At the r2SCAN meta-GGA level, Al-substituted 4H-SiC (P63mc, dopant concentration 3.8×10²⁰ cm⁻³, 0.781% of C positions) (r2SCAN cell dimensions of the dopant-free crystal, periodic neutral dopants, k site 4-fold coordinated by Si, local point group 3m, spin-orbit effects excluded) (remark: not checked against measurements; another form is close in energy, and other methods may prefer it) shows a percentage contribution of aluminum to the conduction band minimum (CBM) of 0.6 % and an E_c(minority spin) − E_c(majority spin) of 0.007 eV.